## ordered Mg0.4Hg0.6Se0.2S0.2Te0.6 (C222_1)
PBEsol+U results
remark: doubtful: the gap is so narrow that the bands may be inverted
directional harmonic mean hole mass ⟨1/m_h*⟩⁻¹: 0.170 m0

## Fe-In compound FeIn (P6/mmm), spins up-up-down
r2SCAN+SOC results
remark: doubtful
energy relative to the FM-initialized state: 277.9 meV per Fe atom